DFT results

With DFT (LDA), we obtain for the (010) surface of HfNiGeSi [#11] (7.3 Å slab) a D(E) averaged from about 0.2 eV below to about 0.2 eV above EF of 0.711 states/eV per atom.
With DFT-PBEsol, we obtain for the (11-20) surface of NiAl2 [P-3m1] (4.2 Å film) a D(E) averaged from about 0.2 eV below to about 0.2 eV above EF of 0.579 states/eV per atom.
Calculations on the (100) surface of TiCuAl2 [#31] (8.2 Å slab) with DFT (LDA) yield a D(E) averaged from about 0.2 eV below to about 0.2 eV above EF of 0.707 states/eV per atom.
With DFT (LDA), we obtain for a sheet of TaS2 [R-3m] (1 layer) a D(E) averaged from about 0.2 eV below to about 0.2 eV above EF of 0.506 states/eV per atom.
With r2SCAN+SOC, we obtain for CuInO2 [#156] a D(E) averaged from about 0.2 eV below to about 0.2 eV above EF of 0.390 states/eV per atom and an average Fermi velocity of 1.811 10⁵ m/s.
With DFT-PBE, we obtain for PtBi2 [#139] a D(E) averaged from about 0.2 eV below to about 0.2 eV above EF of 0.436 states/eV per atom and an average Fermi velocity of 7.560 10⁵ m/s.
With DFT-PBE, we obtain for the (110) surface of PbGe [F-43m] (11.4 Å film) (remark: doubtful) a D(E) averaged from about 0.2 eV below to about 0.2 eV above EF of 0.233 states/eV per atom.
With DFT-r2SCAN, we obtain for the (100) surface of Fe2CoNi [#44] (6.2 Å slab) a D(E) averaged from about 0.2 eV below to about 0.2 eV above EF of 0.705 states/eV per atom, a spin polarization around the Fermi energy of -56.52 % and a largest single-site spin moment (m_max) of 3.128 μ_B.
With DFT-r2SCAN, we obtain for the (001) surface of bcc Fe (12.7 Å slab) a D(E) averaged from about 0.2 eV below to about 0.2 eV above EF of 0.631 states/eV per atom, a spin polarization around the Fermi energy of -55.35 % and a largest single-site spin moment (m_max) of 3.194 μ_B.
With WC, we obtain for a thin film exposing the (101) face of TiH2 (≈8 Å thick, H → F substitution at the outermost H sites) a D(E) averaged from about 0.2 eV below to about 0.2 eV above EF of 0.558 states/eV per atom.
Calculations on a nanosheet of Cu2STe [#99] (4 layers thick) with optB86b-vdW yield a D(E) averaged from about 0.2 eV below to about 0.2 eV above EF of 0.614 states/eV per atom.
With PBE+D3, we obtain for the (110) surface of fluorite-type Al2Cu (6.1 Å slab) (remark: doubtful) a D(E) averaged from about 0.2 eV below to about 0.2 eV above EF of 0.407 states/eV per atom.
Calculations on the (11-20) surface of CoMnN2 [#160] (4.5 Å slab) with DFT-PBEsol (remark: doubtful) yield a D(E) averaged from about 0.2 eV below to about 0.2 eV above EF of 0.805 states/eV per atom.
Calculations on the (010) surface of CrPd3Co2O6 [#12] (12.8 Å slab) with DFT-r2SCAN yield a D(E) averaged from about 0.2 eV below to about 0.2 eV above EF of 0.248 states/eV per atom, a spin polarization around the Fermi energy of 47.20 % and a largest single-site spin moment (m_max) of 2.764 μ_B.
With DFT (LDA), we obtain for a nanosheet of CuSnO2 [#99] (2 layers thick) (remark: doubtful) a D(E) averaged from about 0.2 eV below to about 0.2 eV above EF of 0.368 states/eV per atom.
Calculations on Ni2B [#140] with DFT-PBE yield a D(E) averaged from about 0.2 eV below to about 0.2 eV above EF of 0.623 states/eV per atom.